Simulation summary

Crystal, Symmetry, Functional, Remark, Result
Ag2MgGeS4, I-42m, r²SCAN, -, frequency of the most intense infrared-active mode 359 1/cm; IIR of the most intense line 755 km/mol per formula unit; total IR intensity per unit volume 12.42 km/mol per Å³; relative contribution of the strongest band to the total infrared intensity 34 %; highest Γ-point phonon frequency without LO–TO splitting 370 1/cm
Ag2CrIO6, R3, r²SCAN, -, frequency of the most intense infrared-active mode 452 1/cm; IIR of the most intense line 2132 km/mol per formula unit; total IR intensity per unit volume 39.34 km/mol per Å³; relative contribution of the strongest band to the total infrared intensity 42 %; highest Γ-point phonon frequency without LO–TO splitting 636 1/cm
TiV2O7, "P21/c, monoclinic", r²SCAN+U, -, frequency of the most intense infrared-active mode 670 1/cm; IIR of the most intense line 4151 km/mol per formula unit; total IR intensity per unit volume 130.66 km/mol per Å³; relative contribution of the strongest band to the total infrared intensity 18 %; highest Γ-point phonon frequency without LO–TO splitting 1035 1/cm
AlTeI, "Pbca, orthorhombic", r²SCAN, with a line 87% as strong at 275 cm⁻¹, frequency of the most intense infrared-active mode 288 1/cm
KY2CuO4, P-3m1, r²SCAN, -, frequency of the most intense infrared-active mode 281 1/cm; IIR of the most intense line 3144 km/mol per formula unit; total IR intensity per unit volume 38.43 km/mol per Å³; relative contribution of the strongest band to the total infrared intensity 65 %; highest Γ-point phonon frequency without LO–TO splitting 699 1/cm
Zn3Te2S, "Cmc21, orthorhombic", r²SCAN, with a line 89% as strong at 277 cm⁻¹, frequency of the most intense infrared-active mode 293 1/cm
Y6BeI12, R-3, r²SCAN, -, frequency of the most intense infrared-active mode 451 1/cm; IIR of the most intense line 3554 km/mol per formula unit; total IR intensity per unit volume 9.67 km/mol per Å³; relative contribution of the strongest band to the total infrared intensity 49 %; highest Γ-point phonon frequency without LO–TO splitting 467 1/cm
LaSc3Te6, "Cmc21, orthorhombic", r²SCAN, -, frequency of the most intense infrared-active mode 168 1/cm; IIR of the most intense line 1675 km/mol per formula unit; total IR intensity per unit volume 12.92 km/mol per Å³; relative contribution of the strongest band to the total infrared intensity 38 %; highest Γ-point phonon frequency without LO–TO splitting 264 1/cm